compound; space group; system; functional; remark; net magnetic moment μ [μ_B/atom]
Cu2Ni2Co3Ru; P-1, triclinic; -; r2SCAN meta-GGA; -; 1.1
MnTiSrBaSe6; P3m1, trigonal; -; HSE06 hybrid DFT; -; 0.3
Ni2PtCo3; I41/amd, tetragonal; (001) facet, 5.3 Å film; LDA+SOC; doubtful; 1.2
BaCa2RuFe2O9; P3m1; -; OFR2; -; 0.7